According to RPBE//r2SCAN+rVV10, the reaction O-H* + AlMe2(OiPr) → O-AlMe(OiPr)* + CH4 (first ligand exchange) on amorphous SiO2 with 4.1 OH/nm² (surface supercell of 1.45 nm²) (remark: not checked against measurements; one patch of a glass that a learned potential made; the reference surface relaxed to a lower form) has an adsorption energy before reaction (negative if bound) of -0.09 eV, an E_rxn (separated products vs. separated reactants) of -2.12 eV and an energy change from separated reactants to products still adsorbed on the surface of -1.39 eV.
At the rev-vdW-DF2//r2SCAN+rVV10 level, the etch step (*Si)(*SiH)2SiF + HF(g) → (*SiH)2SiF2 + *SiH (HF breaking the Si-Si back bond) on (110)-oriented silicon in which every top surface atom carries one H atom (in-plane cell area of 1.25 nm²) (remark: not checked against measurements) shows a reactant adsorption energy (negative if bound) of -0.27 eV and an E_rxn (product minus isolated reactants) of -0.89 eV.
According to r2SCAN+rVV10, the etch step (*C)3Si(OH) + HF(g) → (*C)2SiF(OH) + *CH (HF breaking the Si-C back bond) on (0001)-oriented 4H-SiC whose topmost Si atoms each carry one OH (in-plane cell area of 0.98 nm²) (remark: not checked against measurements; on the hexagonally stacked one of this polytype's two terraces) has a reactant adsorption energy (negative if bound) of -0.54 eV and an E_rxn (product minus isolated reactants) of 1.33 eV.
At the HSE06-D3(BJ)//r2SCAN+rVV10 level, the etch step (*Si)2GeF2 + HF(g) → (*Si)GeF3 + *SiH (HF breaking the Ge-Si back bond; once the site has reacted with 1 F2) on Si0.5Ge0.5(100)-(2×1) surface, each dimer atom capped by one F (initial bond lengths at one Ge site: Ge–F 1.72 and 1.77 Å, Ge–Si 2.39 and 2.40 Å, cell area 1.22 nm²) (remark: not checked against measurements; one random arrangement of the alloy) shows an adsorption energy before reaction (negative if bound) of -0.42 eV and an energy change from the separated reactants to the product of -0.08 eV.
At the rev-vdW-DF2//r2SCAN+rVV10 level, the reaction H(g) + Br* → HBr(g) (abstraction by a radical) at a surface Ge atom on Br-covered Ge(001)-2×1 (2.56 nm² cell) (remark: not checked against measurements) shows an adsorption energy before reaction (negative if bound) of -0.09 eV, an E_rxn (separated products vs. separated reactants) of -0.95 eV, an energy change from separated reactants to products still adsorbed on the surface of -1.30 eV and a desorption energy of the gaseous product of 0.34 eV.
At the RPBE//r2SCAN+rVV10 level, the reaction H2 → H* + H* (dissociative adsorption) on Ru(0001) clean surface (surface supercell of 1.01 nm²) (remark: not checked against measurements) shows an adsorption energy before reaction (negative if bound) of -0.27 eV, an energy change on going from the separated reactants to the product of -0.87 eV and a reaction energy ΔE, separated reactants → product, at the most favorable site found of -0.93 eV.
At the HSE06-D3(BJ)//r2SCAN+rVV10 level, the reaction N-H* + SiH2(NEt2)2 → N-SiH2(NEt2)* + HNEt2 (first ligand exchange) on β-Si3N4(0001) surface with 6.0 NH2/nm² and 6.0 NH/nm² (surface supercell of 1.50 nm²) (remark: not checked against measurements) shows an adsorption energy before reaction (negative if bound) of -0.72 eV, an E_rxn (separated products vs. separated reactants) of -0.58 eV, an E_rxn at the most stable site found (separated products vs. separated reactants) of -0.62 eV, an energy change from separated reactants to products still adsorbed on the surface of -0.95 eV and a desorption energy of the gaseous product of 0.36 eV.
According to ωB97M-V//r2SCAN+rVV10, the etch step CF3I(g) → CF3 (on 1 O and 1 Ti) + I (on 1 Ti) (CF3I breaking its C-I bond) on pristine tetragonal SrTiO3(001) with TiO2 termination (cell area 1.21 nm²) (remark: not checked against measurements) has an adsorption energy before reaction (negative if bound) of -0.58 eV and an energy change from the separated reactants to the product of -2.67 eV.